First-principles data

formula; case; theory; remark; result
gaseous SiEtF; name: ethylfluorosilicon; binary-encounter-Bethe (BEB) theory on Hartree-Fock orbitals with an ωB97M-V threshold; not checked against measurements; "ionization rate constant K_iz for Maxwellian electrons at T_e = 2 eV 3.5e-16 m³/s; ionization rate constant K_iz for Maxwellian electrons at T_e = 3 eV 2.3e-15 m³/s; ionization rate constant K_iz for Maxwellian electrons at T_e = 5 eV 1.3e-14 m³/s; ionization rate constant K_iz for Maxwellian electrons at T_e = 10 eV 6.6e-14 m³/s"
neutral Ne atom interacting with a neutral Zr atom in vacuum; lowest electronic state found, relative to the separate atoms; scalar-relativistic ωB97M-V; not checked against measurements; "interatomic potential at 1.1 Å 44.43 eV; interatomic potential at 1.2 Å 29.68 eV; interatomic potential at 1.3 Å 19.68 eV; interatomic potential at 1.4 Å 12.96 eV; interatomic potential at 1.5 Å 8.518 eV; interatomic potential at 1.6 Å 5.631 eV"
gas-phase dissociative electron attachment e⁻ + GaMe2(SH) → GaMe2⁻ + SH; -; B2GP-PLYP-D3(BJ)//ωB97X-D3(BJ); not checked against measurements; thermochemical threshold E_th(0 K) 2.88 eV
monoclinic-phase (001) HfO₂ on top of a-SiO₂; "O atom (bonded to 2 Si at 1.69 to 1.70 Å and 1 Hf at 2.32 Å; 6.4 Å from the defect's centre; 0.6 Å into the amorphous SiO2 from the interface) at interstitial H (charge +1; 0.4 Å into the amorphous SiO2 from the interface) in a stack"; PBEsol ΔSCF on HSE06 geometries; "atoms' shifts narrowly missed their lab check; one small model of the interface; includes this model's interface dipole"; "O 1s XPS chemical shift from the mean line inside the monoclinic HfO₂ layer of the defect-free stack 2.18 eV; initial-state part of the O 1s XPS chemical shift, measured from the mean line position within the monoclinic HfO₂ with the defect absent 1.21 eV; total minus initial-state O 1s binding-energy shift, both referenced to the average inside monoclinic HfO₂ without the defect 0.97 eV"
second transition state in the aqueous cleavage of the Si-N bond of Si(OH)3-NHSiH3 (a cluster model of silicon nitride) by F⁻; "1 further explicit water, etchant at 1 mol/L, associative path; at this point: H transfer"; B3LYP-D4/C-PCM; -; "Si–N_LG distance (LG: leaving group) 1.934 angstrom; magnitude of the unstable-mode frequency 720 cm-1"
Ba on Mo's site in free-standing monolayer 2H-MoS2; -; HSE06; "the same atoms are lower as another defect; the spin is unsure; such sites, shapes and spins missed their lab check"; N_↑ − N_↓ (q = 0) 2 Bohr magnetons
cubic diamond (C); vanadium substitutional, charge -1, 2 unpaired electrons, no free-carrier scattering, 1e20 defects/cm³; r2SCAN + T-matrix and Boltzmann transport; "this method missed its lab check on dopants that give free carriers; leaves out scattering by the defect's spin or reorientation"; "lattice thermal conductivity κ_L at 300 K in the mass-only approximation for defect scattering 705 W/m·K; lattice thermal conductivity κ_L at 300 K including only the force-constant perturbation of the defect 694 W/m·K"
amorphous InGaZnO4 of low density (5.24 g/cm³); "Zn atom (bonded to 4 O; 3.43 Å from the defect) at an O vacancy holding two H (charge +2; as one H on metal and a hydroxyl; the missing O was bonded to 2 Ga and 1 Zn; nearest metals Ga at 1.7 Å, Ga at 1.9 Å, In at 4.0 Å, Ga at 4.0 Å and Zn at 4.2 Å)"; LAK on r2SCAN geometries; "such values missed their lab check; a learned potential made the glass"; ⁶⁷Zn quadrupole coupling constant (C_Q) 23.2 MHz
gaseous HfF4(NMe3)⁺; doublet, in loosely held pieces, cation of: tetrafluoro(trimethylamine)hafnium; ωB97X-D3(BJ); -; "distance between the closest pair of hafnium and fluorine atoms 1.889 angstrom; hafnium–nitrogen distance 4.289 angstrom"
gas-phase dissociative attachment (e + Mo(CF₃)Cl₅ → CF₃⁻ + MoCl₅); -; ωB97M-V//ωB97X-D3(BJ); "not checked against measurements; far from the other functionals"; thermochemical threshold E_th(0 K) -1.56 eV
hydroxylated monoclinic ZrO2(-111), with 4.5 bridging OH per nm²; "reaction O-H* + HfCl4 → O-HfCl3* + HCl at a full inhibitor layer of butanethiol (bound by BuSH + OH* → C4H9S* + H2O; 3.0 per nm²), 1.33 nm² cell"; HSE06-D3(BJ)//r2SCAN+rVV10; "not checked against measurements; from a constrained structure, not a true saddle; the products lie above the transition state"; "transition-state energy relative to the separated reactants -1.84 eV; change in transition-state energy due to the inhibitor (inhibited − uninhibited, most favorable site on each) 0.97 eV"
hydroxylated α-Al2O3(0001), with 15.3 bridging OH per nm²; "band of the O-Si stretch of SiH3 bonded to O (mixed with the antisymmetric deformation of SiH3 bonded to O; skeletal bend at Al bonded to six O; one mode per cell) at the reacting site after the step O-H* + SiH3(NSi2H6) → O-SiH3* + disilazane, 1.4 nm² cell"; PBEsol; "not checked against measurements; the product may have lower forms; rough, from few k-points"; in-plane infrared intensity I_x + I_y per cell 8.8 km/mol